K2MnO7V2 [P-42_1m]; r2SCAN+U; electron density-of-states effective mass: 13 m_0; effective density of states at the conduction band edge at 300 K: 1.2e+21 cm⁻³; energy difference from the first conduction band to the next with the same spin: 0.00 eV; effective mass of holes: 14 m_0; density-of-states mass m_d* for holes: 10 m_0; effective density of states in the valence band at 300 K: 8.5e+20 cm⁻³
Au2CuTi [Pmmn]; r2SCAN; electronic density of states at the Fermi level N(E_F): 0.59 per eV per atom
Cs2NiSe4Ta [C2/c]; r2SCAN+rVV10; net magnetization: 0.12 μ_B/atom
Al2Hf3Zn [P4/mmm]; r2SCAN; density of states at the Fermi level with spin-orbit coupling: 0.82 per eV per atom; atomisation energy per atom including spin-orbit effects: 4.77 eV/atom
CaFe6Ga6 [Immm]; r2SCAN; intraband plasma frequency: 2.85 eV; rms band velocity at the Fermi level: 2.83 ×10⁵ m/s; product of resistivity and mean free path: 18.8 ×10⁻¹⁶ Ω m²; plasma frequency along the direction where it is lowest: 2.68 eV; largest principal value of ω_p: 3.15 eV; product of bulk resistivity and mean free path (ρ_0λ) along the optimal axis: 16.3 ×10⁻¹⁶ Ω m²
Pb3Ho2Sn3S12 [Pmc21]; r2SCAN; B/G: 1.73; longitudinal acoustic velocity: 4.03 km s⁻¹; transverse speed of sound: 2.30 km s⁻¹; v_m: 2.56 km s⁻¹; T_D: 268 K; amorphous limit of the lattice thermal conductivity: 0.59 W m-1 K-1
MgSn3 [I4/mmm]; r2SCAN; imaginary part of the interband dielectric function at 0.5 eV: 114; imaginary part of the interband dielectric function at 0.75 eV: 76; imaginary part of the interband dielectric function at 1 eV: 58; imaginary part of the interband dielectric function at 1.25 eV: 58; imaginary part of the interband dielectric function at 1.5 eV: 60; imaginary part of the interband dielectric function at 2 eV: 28
Ir2LaZr2 [I4/mmm]; r2SCAN; enthalpy of formation: -0.86 eV/atom
Rh2ZrAl [Fm-3m]; r2SCAN; net magnetization: 0.00 μ_B/atom
Pd6PtAg [P4/mmm]; r2SCAN; intraband plasma frequency: 4.89 eV; rms band velocity at the Fermi level: 3.58 ×10⁵ m/s; product of resistivity and mean free path: 9.83 ×10⁻¹⁶ Ω m²; plasma frequency along the direction where it is lowest: 4.28 eV; largest principal value of ω_p: 5.17 eV; product of bulk resistivity and mean free path (ρ_0λ) along the optimal axis: 9.05 ×10⁻¹⁶ Ω m²
GeO8SrV2 [P-3]; r2SCAN; V/N: 13.6 Å^3/atom
La3SiZn [P-1]; r2SCAN; 45 component of the elastic stiffness tensor in Voigt notation: -2.8 GPa; 46 component of the elastic stiffness tensor in Voigt notation: 3.4 GPa; 56 component of the elastic stiffness tensor in Voigt notation: 10.2 GPa
Au2In2NiPdZr2 [P-4m2]; r2SCAN; intraband plasma frequency: 4.65 eV; rms band velocity at the Fermi level: 5.93 ×10⁵ m/s; product of resistivity and mean free path: 14.0 ×10⁻¹⁶ Ω m²; plasma frequency along the direction where it is lowest: 4.48 eV; largest principal value of ω_p: 4.74 eV; product of bulk resistivity and mean free path (ρ_0λ) along the optimal axis: 13.5 ×10⁻¹⁶ Ω m²
As4K2Mg3Si [C222]; r2SCAN+rVV10; average Bader volume of K: 23.2 Å3; average Bader volume of Mg: 6.7 Å3; average Bader volume of Si: 15.8 Å3; average Bader volume of As: 43.2 Å3
Ce2Se5Zr [Pnma]; r2SCAN; conduction-band effective mass along b: 0.91 m_0; m_e*[001]: 1.4 m_0; electron effective mass along a: 1.8 m_0
GeHf2Sb3 [P-4m2]; r2SCAN; Ge quadrupolar coupling magnitude: 79.3 MHz; highest NQR transition frequency for Ge: 13.2 MHz